compound  space group  case  method  remark  average electron effective mass [m_0]  experiment
RbAlP  C2/m, no. 12  -  GLLB-SC  -  0.53  -
ordered RbTe<sub>0.75</sub>Se<sub>0.25</sub>  Pm, no. 6  -  r2SCAN  -  0.95  -
CdS  R-3m, no. 166  -  PBEsol+D3  doubtful: it relaxed to a cell whose proportions differ from the given one's by over 8%  0.10  CdS (P63mc): electron mass 0.2 m_e (at Γ)
C<sub>6</sub>H<sub>6</sub>N<sub>2</sub>O<sub>2</sub>  Pna2<sub>1</sub>, no. 33  -  PBEsol+D3  -  3.09  -
CClN  Pmmn, no. 59  pressurized to 3 GPa  rVV10  -  0.76  -
ordered Mg<sub>0.25</sub>Cd<sub>0.75</sub>Te  I-42m, no. 121  (110) biaxial strain, ε<sub>∥</sub> = +1.5%, ε<sub>⊥</sub> = 0  r2SCAN  -  0.12  -
ZnCd4Se5  I-4  -  WC  -  0.05  -
C5N4  R3c  at 3 GPa  HLE17  doubtful  2.24  -
C6H3F3  C2/c  -  rVV10  -  3.12  -
Zr3TiO8  I-42m  -  mBJ  doubtful  3.14  -
HgAl<sub>2</sub>Po<sub>4</sub>  I-4, no. 82  -  PBEsol  doubtful: the gap is so narrow that the bands may be inverted  0.02  -
BiTlF<sub>6</sub>  R-3, no. 148  -  PBEsol  doubtful: it relaxed to a cell whose proportions differ from the given one's by over 8%  0.69  -
Bi<sub>2</sub>TeO<sub>6</sub>  Aea2, no. 41  (001)-plane biaxial strain: +0.75%  PBEsol  -  0.46  -
CaPdO<sub>3</sub>  P6<sub>3</sub>mc, no. 186  -  HSE06  doubtful  2.89  -
HfTi<sub>2</sub>SiO<sub>8</sub>  Immm, no. 71  -  PBEsol  -  1.13  -
Mg<sub>2</sub>SiO<sub>4</sub>  P-3m1, no. 164  (0001)-plane biaxial strain: -1.6%  HSE06  -  0.42  -
ordered Mg<sub>0.5</sub>Zn<sub>0.5</sub>O  C2/m, no. 12  pressurized to 16 GPa  PBEsol  doubtful: the pseudopotential, basis or grid may have caused an error  0.30  -
GeBr<sub>4</sub>  I-42m, no. 121  pressurized to 6 GPa  HSE06+D3  -  0.63  -
CaSbO3  R-3  -  HSE06  -  0.47  -
ordered NbReS<sub>3.5</sub>Te<sub>0.5</sub>  Pm, no. 6  under uniaxial strain of +1.5% in the [010] direction  r2SCAN+rVV10  -  2.38  -
BaGa<sub>2</sub>PbO<sub>6</sub>  R-3, no. 148  -  LDA  -  0.37  -
LaSc<sub>3</sub>O<sub>6</sub>  Imm2, no. 44  -  PBEsol  -  1.68  -
In2Se3S2  Cm  -  r2SCAN+D3(BJ)  -  0.25  -
ordered Ba<sub>0.5</sub>Sr<sub>0.5</sub>HBr<sub>2</sub>  P1, no. 1  P1-ordered, unlike-pair fraction 67%  r2SCAN  -  0.78  -
Ba<sub>2</sub>TlNbO<sub>6</sub>  R-3, no. 148  under uniaxial strain of +0.8% in the [0001] direction  LDA  -  0.35  -
Pb<sub>2</sub>SnZr<sub>3</sub>O<sub>9</sub>  P4/mmm, no. 123  fixed Pb<sub>2</sub>SnTi<sub>3</sub>O<sub>9</sub> cell  r2SCAN  doubtful  0.25  -
β-Lu<sub>2</sub>Si<sub>2</sub>O<sub>7</sub>  -  -  HSE06  -  0.47  -
post-aragonite SrCO<sub>3</sub>  -  -  mTASK  doubtful  2.50  -
C6H10ClNPbS2  P-1  -  HSE06+D3  -  1.44  -
BaTiSn2O6  P4mm  -  PBEsol  doubtful  0.73  -
NaAg<sub>3</sub>HfTe<sub>4</sub>  P-43m, no. 215  under uniaxial strain of +0.8% in the [001] direction  PBEsol  -  0.58  -
Pb<sub>2</sub>Mg<sub>5</sub>S<sub>4</sub>Se<sub>3</sub>  R3m, no. 160  -  r2SCAN  -  1.07  -